We ran optB88-vdW//rev-vdW-DF2 on the reaction of adsorbed cyclo[C(CHCH₂)CH(O)CHCHCHCH] with adsorbed O to adsorbed cyclo[C(CHCH)CH(O)CHCHCHCH] and OH on Ru(101̄5) (remark: the same calculation in rev-vdW-DF2 missed its lab check) and found that its activation barrier with respect to the separately adsorbed reactants is 1.85 eV. We ran optB88-vdW//rev-vdW-DF2 on the surface reaction CH₂CH(CH₂)O* + O* ⟶ CH₂CH(CH)O* + OH* on the Mo(321) slab (remark: the same calculation in rev-vdW-DF2 missed its lab check) and found that its activation barrier with respect to the separately adsorbed reactants is 1.85 eV. When the surface reaction Ir(C₂H₅)F₅* + H* ⟶ IrF₅* + C₂H₆* on the Ir(111) slab is calculated with optB88-vdW//rev-vdW-DF2 (remark: the same calculation in rev-vdW-DF2 missed its lab check; the saddle is only one stage's, and another may be higher; DFT didn't follow the whole path; further bonds break past the saddle), the activation barrier with respect to the separately adsorbed reactants is 1.07 eV. When the reaction RhCl(CO)₂* + B* → Rh(CO)₂* + BCl* on Rh(111) precovered with 23.8 B per nm² (simulation cell of 1.01 nm² in the surface plane) is calculated with optB88-vdW//rev-vdW-DF2 (remark: the same calculation in rev-vdW-DF2 missed its lab check on clean surfaces' barriers; the surface itself rearranges; an adsorbed state may be short-lived; it may split as it lands; the layer has a lower arrangement that the search missed; the barrier may be too high, as the path starts above the reactants' lowest state; the layer rearranges into a lower form than its reference), the activation barrier with respect to the separately adsorbed reactants is 1.84 eV. When protonation of adsorbed acac by CH₃OH* to form Hacac* and CH₃O* on Pt(111) (Hacac: acetylacetone (enol), acac: acetylacetonate) is calculated with RPBE//rev-vdW-DF2 (remark: the top lies below the separated reactants or products), the activation barrier with respect to the separately adsorbed reactants is 0.35 eV.